Calculated properties

According to LDA, Ga-doped wurtzite Al0.67Sc0.33N with Ga on 16.7% of cation sites ((0001) film, in-plane biaxial strain +1%, a single quasi-random Al24Sc16Ga8N48 configuration) (remark: not checked against measurements) has a static permittivity perpendicular to c (at fixed strain) of 10.24 and a static permittivity along c (at fixed strain) of 14.80.
At the LDA level, wurtzite GaN with P on 4.17% of the anion sites (stress-free, Ga48P2N46 cell) (remark: not checked against measurements) shows a static permittivity perpendicular to c (at fixed strain) of 10.08 and a static permittivity along c (at fixed strain) of 11.26.
According to r2SCAN+rVV10, wurtzite AlN with La on 16.7% of the cation sites ((0001) film at +2% biaxial strain, one quasi-random Al40La8N48 cell) (remark: not checked against measurements) has a static permittivity perpendicular to c (at fixed strain) of 11.65 and a static permittivity along c (at fixed strain) of 13.41.
According to LDA, Y-doped wurtzite AlN with Y on 8.33% of cation sites ((0001) film, in-plane biaxial strain -2%, a single quasi-random Al44Y4N48 configuration) (remark: not checked against measurements) has a static permittivity perpendicular to c (at fixed strain) of 8.56 and a static permittivity along c (at fixed strain) of 10.16.
At the r2SCAN level, Sc-doped wurtzite GaN with Sc on 16.7% of cation sites ((0001) film, in-plane biaxial strain 0%, a single quasi-random Ga40Sc8N48 configuration) (remark: not checked against measurements) shows a static permittivity perpendicular to c (at fixed strain) of 10.19 and a static permittivity along c (at fixed strain) of 11.78.
At the r2SCAN+rVV10 level, Gd-doped wurtzite GaN with Gd on 16.7% of cation sites ((0001) film, in-plane biaxial strain -1%, a single quasi-random Ga40Gd8N48 configuration) (remark: not checked against measurements) shows a static permittivity perpendicular to c (at fixed strain) of 10.66 and a static permittivity along c (at fixed strain) of 12.33.
At the r2SCAN+rVV10 level, Gd-doped wurtzite GaN with Gd on 8.33% of cation sites ((0001) film, in-plane biaxial strain +1%, a single quasi-random Ga44Gd4N48 configuration) (remark: not checked against measurements) shows a static permittivity perpendicular to c (at fixed strain) of 10.52 and a static permittivity along c (at fixed strain) of 11.84.
At the r2SCAN level, Er-doped wurtzite AlN with Er on 50% of cation sites (zero external stress, random alloy modelled by one Al24Er24N48 SQS) shows a static permittivity perpendicular to c (at fixed strain) of 10.67 and a static permittivity along c (at fixed strain) of 14.82.
According to LDA, Cd-doped wurtzite ZnO with Cd on 16.7% of cation sites (zero external stress, random alloy modelled by one Zn40Cd8O48 SQS) (remark: not checked against measurements; the gap is narrow, which makes responses unsure) has a static permittivity perpendicular to c (at fixed strain) of 10.52 and a static permittivity along c (at fixed strain) of 11.18.
At the r2SCAN level, wurtzite AlN with Mg and Hf substituting for 12.5% and 12.5% of all cations, respectively, and confined to every second (0001) plane (fully relaxed Al36Mg6Hf6N48 supercell) shows a static permittivity perpendicular to c (at fixed strain) of 8.78 and a static permittivity along c (at fixed strain) of 10.40.
According to LDA, La-doped wurtzite GaN with La on 33.3% of cation sites ((0001) film, in-plane biaxial strain -1%, a single quasi-random Ga32La16N48 configuration) (remark: not checked against measurements) has a static permittivity perpendicular to c (at fixed strain) of 18.23 and a static permittivity along c (at fixed strain) of 20.32.
According to LDA, wurtzite-phase Al0.75Sc0.25N in which arsenic occupies 8.33% of the anion positions (zero external stress, random alloy modelled by one Al36Sc12N44As4 SQS) has a static permittivity perpendicular to c (at fixed strain) of 11.06 and a static permittivity along c (at fixed strain) of 16.13.
At the r2SCAN level, Ga-doped wurtzite Al0.67Sc0.33N with Ga on 25% of cation sites (zero external stress, random alloy modelled by one Al20Sc16Ga12N48 SQS) shows a static permittivity perpendicular to c (at fixed strain) of 9.94 and a static permittivity along c (at fixed strain) of 12.97.
At the r2SCAN level, wurtzite AlN with Sc on 25% of the cation sites ((0001) film at +1% biaxial strain, one quasi-random Al36Sc12N48 cell) (remark: not checked against measurements) shows a static permittivity perpendicular to c (at fixed strain) of 9.22 and a static permittivity along c (at fixed strain) of 12.62.
At the r2SCAN level, Lu-doped wurtzite Al0.67Sc0.33N with Lu on 12.5% of cation sites (zero external stress, random alloy modelled by one Al26Sc16Lu6N48 SQS) shows a static permittivity perpendicular to c (at fixed strain) of 10.02 and a static permittivity along c (at fixed strain) of 14.71.
According to PBEsol, La-doped wurtzite GaN with La on 16.7% of cation sites ((0001) film, in-plane biaxial strain 0%, a single quasi-random Ga40La8N48 configuration) (remark: not checked against measurements) has a static permittivity perpendicular to c (at fixed strain) of 13.45 and a static permittivity along c (at fixed strain) of 15.40.
At the r2SCAN+rVV10 level, wurtzite AlN with Zn on 16.7% of the cation sites and Ti on 16.7% of the cation sites ((0001) film at +3% biaxial strain, one quasi-random Al32Zn8Ti8N48 cell) (remark: not checked against measurements) shows a static permittivity perpendicular to c (at fixed strain) of 10.60 and a static permittivity along c (at fixed strain) of 14.11.
According to LDA, magnesium- and zirconium-codoped wurtzite AlN, with 16.7% and 16.7% of cation sites occupied, respectively ((0001) film, in-plane biaxial strain +2%, a single quasi-random Al32Mg8Zr8N48 configuration) (remark: not checked against measurements) has a static permittivity perpendicular to c (at fixed strain) of 10.09 and a static permittivity along c (at fixed strain) of 15.39.
At the HSE06 level, Nd-doped wurtzite GaN with Nd on 8.33% of cation sites (zero external stress, random alloy modelled by one Ga44Nd4N48 SQS) (remark: not checked against measurements) shows a static permittivity perpendicular to c (at fixed strain) of 10.18 and a static permittivity along c (at fixed strain) of 11.59.
According to r2SCAN+rVV10, gallium- and gadolinium-codoped wurtzite AlN, with 8.33% and 8.33% of cation sites occupied, respectively (zero external stress, random alloy modelled by one Al40Ga4Gd4N48 SQS) has a static permittivity perpendicular to c (at fixed strain) of 8.79 and a static permittivity along c (at fixed strain) of 10.24.
According to HSE06, La-doped wurtzite Al0.75Sc0.25N with La on 2.08% of cation sites (zero external stress, random alloy modelled by one Al35Sc12LaN48 SQS) has a static permittivity perpendicular to c (at fixed strain) of 9.31 and a static permittivity along c (at fixed strain) of 12.40.
At the r2SCAN level, Mg-doped wurtzite ZnO with Mg on 33.3% of cation sites ((0001) film, in-plane biaxial strain +1%, a single quasi-random Zn32Mg16O48 configuration) (remark: not checked against measurements) shows a static permittivity perpendicular to c (at fixed strain) of 7.48 and a static permittivity along c (at fixed strain) of 8.62.
According to HSE06, zinc- and hafnium-codoped wurtzite Al0.75Sc0.25N, with 8.33% and 8.33% of cation sites occupied, respectively (zero external stress, random alloy modelled by one Al28Sc12Hf4Zn4N48 SQS) has a static permittivity perpendicular to c (at fixed strain) of 9.61 and a static permittivity along c (at fixed strain) of 13.77.
According to HSE06, wurtzite AlN with Sr on 4.17% of the cation sites and Zr on 4.17% of the cation sites (stress-free, one quasi-random Al44Sr2Zr2N48 cell) has a static permittivity perpendicular to c (at fixed strain) of 8.45 and a static permittivity along c (at fixed strain) of 11.01.